Simulation summary

A15 Nb3Pt (Pm-3n) by r2SCAN -> compression modulus 217 GPa
Ba<sub>2</sub>Ca<sub>2</sub>Ag<sub>3</sub>AuBi<sub>4</sub> (Cm) by r2SCAN (remark: doubtful: it includes the strain energy of another functional's geometry) -> ΔE<sub>mix</sub> vs. P-3m1 BaCaAu<sub>2</sub>Bi<sub>2</sub> and P-3m1 BaCaAg<sub>2</sub>Bi<sub>2</sub> -2.209 meV/atom
YIn2GaN4 (Pm) by QSGW -> calculated lowest direct band-gap energy E<sub>dir</sub> 2.205 eV
Ti<sub>4</sub>SiSn (C2/m) by PBEsol -> lowest optical-branch frequency at the BZ center (negative for an imaginary mode) 139.5 cm-1, electron-phonon coupling constant λ 0.349, electronic mean free path at T = 300 K 3.845 nm
NaLiAu2Pb2Te4 (P2), -1% uniaxial strain along [100] by r2SCAN (remark: without LO-TO splitting) -> highest optical phonon frequency at Γ 209 cm-1
K<sub>2</sub>LiTlI<sub>4</sub> (P2/m) by rSCAN -> calculated lowest direct band-gap energy E<sub>dir</sub> 3.794 eV
Pb<sub>2</sub>TiNbO<sub>6</sub> (P4/mmm), -1% biaxial strain parallel to (001) by PBEsol (remark: without LO-TO splitting) -> highest optical phonon frequency at Γ 612 cm-1
SrAsPN<sub>4</sub> (Cc) by LDA (remark: doubtful: it includes the strain energy of another functional's geometry) -> heat of formation -0.67 eV per atom
K<sub>2</sub>Cd<sub>2</sub>F<sub>4</sub>BrCl (I4mm) by r2SCAN (remark: without LO-TO splitting) -> highest optical phonon frequency at Γ 438 cm-1
Sc3In2AlN6 (P-3m1) by LDA -> V/N 10.9 Å3/atom
Ir2O3 (R-3c) by LDA -> calculated lowest direct band-gap energy E<sub>dir</sub> 1.030 eV
OsHBr<sub>6</sub> (C2/m), at p = 8 GPa by TASK -> total magnetic moment per atom 0.00 μ_B/atom